First-principles data

## initially bare Ge(100), with buckled dimers (p(2×2)), then modified (added HF: 1.6 per nm²), recoil ejection of GeF from the surface, kick along the outward normal to the group GeF as a whole, which has 3 Ge-Ge bonds to the surface and whose Ge lies 1.68 Å below the highest atom, 1.28 nm² cell at 0 K
r2SCAN molecular dynamics results
remark: not checked against measurements
estimated residual outward kinetic energy of GeF after escape, for a recoil energy of 6.676 eV: 0.35 eV
estimated residual outward kinetic energy of GeF after escape, for a recoil energy of 7.231 eV: 0.97 eV